Computed values

With LDA+SOC, we obtain for NbFeBC (P4/nmm, tetragonal) (lattice fixed to that of HfFeBC) a magnetic moment of 0.38 μB per atom.
With OFR2, we obtain for Mo₂IrO₆ (P3̄m1, trigonal) (at 10 GPa) (remark: not the ground state) a magnetic moment of 0.42 μB per atom.
With r2SCAN+rVV10, we obtain for Ag₂Sb₂MnSe₆ (C2, monoclinic) (C2-type order, 67% pairs of dissimilar atoms) a magnetic moment of 0.37 μB per atom.
Calculations on MnNi₂ (C2/m, monoclinic) (ε = +2.25% along [010], all other strain components zero) with N12 yield a magnetic moment of 0.00 μB per atom.